Calculated properties

Calculations on Cu₃Ag₃In₂ (space group R-3m, no. 166) ((10-10) biaxial strain, ε = +1.5%) with DFT (PBEsol) (remark: doubtful) yield an elastic strain energy of 1.851 meV atom⁻¹.
Calculations on D019 Ti₃In (+0.5% uniaxial strain parallel to [1-100]) with SevenNet-l3i5 (machine-learned potential) yield an elastic strain energy of 0.063 meV atom⁻¹ and a uniaxial stress σ (positive in tension) of 0.232 GPa.
Calculations on Sn₂ZnCdTe₄ (space group P3m1, no. 156) ((0001) biaxial strain, ε_∥ = +2%, ε_⊥ = 0) with rev-vdW-DF2 yield an elastic strain energy of 4.756 meV atom⁻¹ and a mean in-plane normal stress in the tension-positive convention of 1.121 GPa.
With PET-OMat-S (machine-learned potential), we obtain for V7Ru (space group I4/mmm) (-4.5% uniaxial strain along [001], other dimensions held) an elastic strain energy of 28.64 meV atom⁻¹ and a uniaxial stress σ (positive in tension) of -16.02 GPa.
With PET-OMat-S (machine-learned potential), we obtain for La₂CoGa₈ (space group P4/mmm, no. 123) (-1% uniaxial strain parallel to [100]) an elastic strain energy of 0.691 meV atom⁻¹ and a uniaxial stress σ (positive in tension) of -1.115 GPa.
With MEAM (force field), we obtain for CsCl-type CuZr (+1.5% uniaxial strain parallel to [111]) an elastic strain energy of 1.959 meV atom⁻¹ and a uniaxial stress σ (positive in tension) of 2.376 GPa.
With DFT-LDA, we obtain for a sheet of PbFI (+2% uniaxial strain in its plane, at right angles to a shortest lattice vector, other dimensions held) an elastic strain energy of 1.748 meV atom⁻¹ and a uniaxial stress (tension positive) of 0.968 N/m.
With MACE-MPA-0 (machine-learned potential), we obtain for W3Co2Al3 (space group P-62m) (-2.4% biaxial strain in the (11-20) plane) an elastic strain energy of 9.662 meV atom⁻¹ and a mean in-plane normal stress in the tension-positive convention of -4.176 GPa.
Calculations on Ga₃In₄As₄Sb₃ (space group R3m, no. 160) ((0001) biaxial strain, ε = -1%) with DFT (PBEsol) yield an elastic strain energy of 2.180 meV atom⁻¹ and a mean in-plane normal stress in the tension-positive convention of -1.210 GPa.
Calculations on Ga₃AlPSb₃ (space group R3m, no. 160) ((0001) biaxial strain, ε = +0.5%) with PET-OMAD-S (machine-learned potential) yield an elastic strain energy of 0.485 meV atom⁻¹ and a mean in-plane normal stress in the tension-positive convention of 0.568 GPa.
Calculations on COS (space group R3m, no. 160) ((10-10) biaxial strain, ε_∥ = +2%, ε_⊥ = 0) with DFT-LDA yield an elastic strain energy of 0.794 meV atom⁻¹ and a mean in-plane normal stress in the tension-positive convention of 0.597 GPa.
Calculations on Zn₂LaBiO₆ (space group R-3, no. 148) (+3.6% shear, axes [11-20] and [1-100]) with PET-OMat-S (machine-learned potential) yield an elastic strain energy of 2.644 meV atom⁻¹ and a shear stress τ of 1.755 GPa.